Computed values

formula & space group & case & theory & remark & result \\
\hline
trigonal N4 Nb2 Ta1 Ti1 & P3m1 & Zr_Ta center, on 1 of 4 sublattice sites & DFT (r2SCAN) & - & near-Fermi-level density of states (DOS, window half-width ≈ 0.4 eV) 0.306 states/eV per atom \\
VNbCN & P3m1 & Pb substituting for Nb, 25% Pb & rev-vdW-DF2 & - & near-Fermi-level density of states (DOS, window half-width ≈ 0.4 eV) 0.514 states/eV per atom \\
trigonal Cl1 Mg2 P1(11-20) slab & P3m1 & thickness t = 9.9 Å & TPSS & - & E_vac − E_VBM 5.06 eV \\
hexagonal Cd1 S2 Zn1 & P6_3mc & S_i⁰ center, 32-atom simulation cell, with respect to the elemental phases & PBE+D4 & doubtful: it includes the strain energy of another functional's geometry & defect formation enthalpy ΔH_f 1.11 eV \\
tetragonal Bi1 In1(100) slab & P4/nmm & thickness t = 7.3 Å & DFT (PBE) & - & workfunction 3.93 eV \\
HfTi2TaNb2N6 & Pmm2 & - & PET-OMAD-S (machine-learned potential) & - & V/N 10.3 Å^3/atom \\
L12 LaTl3 & Pm-3m & Hg_Tl center, on 1 of 24 sublattice sites & vdW-DF-cx & - & near-Fermi-level density of states (DOS, window half-width ≈ 0.4 eV) 0.436 states/eV per atom \\
rhombohedral Al1 Ga1 O3(0001) slab & R-3 & thickness t = 4.5 Å & DFT (PBE) & - & E_vac − E_VBM 5.89 eV \\
monoclinic Cl2 Ge1 P2 Zn2 & C2 & - & MACE-MPA-0+D3(BJ) (machine-learned potential) & - & V/N 23.0 Å^3/atom \\
Ti4VCrC4 & P-1 & - & DFT-LDA & - & near-Fermi-level density of states (DOS, window half-width ≈ 0.4 eV) 0.550 states/eV per atom \\
trigonal La1 Lu1 O6 Y2(11-20) slab & P3m1 & thickness t = 5.5 Å & DFT (PBEsol) & - & E_vac − E_VBM 4.07 eV \\
monoclinic O4 Ti1 Zr1 & P2/c & - & SevenNet-0+D3(BJ) (machine-learned potential) & - & V/N 13.1 Å^3/atom \\
fcc La(001) slab & - & thickness t = 15.4 Å & DFT (r2SCAN) & - & mean nearest-neighbor separation 3.613 Å; distance between the top and bottom atomic planes of the slab 12.66 Å; minimum nearest-neighbour distance 3.599 Å \\
InGa4Al3Sb8 & Pm & - & PET-OMat-S (machine-learned potential) & - & ΔE_f -0.13 eV per atom \\
monoclinic Pt2 Se6 Sn1 & C2/m & Cl_Se center (next to 3 Pt), on 1 of 18 sublattice sites & PBE+D3(BJ) & - & cell parameter a 11.42 Å; unit-cell parameter b 3.770 Å; unit cell dimension c 10.21 Å; average distance from the impurity site to the 3 nearest atoms 2.595 Å; volumetric strain based on volume per atom -0.218 % \\
hexagonal Cu3 Sn1(0001) slab & P6_3/mmc & thickness t = 4.2 Å & DFT-LDA & - & workfunction 4.78 eV \\